Calculations on Lu2Fe3Si [P63/mmc, #194] with r²SCAN yield a total magnetic moment per atom of 0.00 μB per atom.
With GGA-PBE, we obtain for rock-salt BeO a total magnetic moment per atom of 0.00 μB per atom.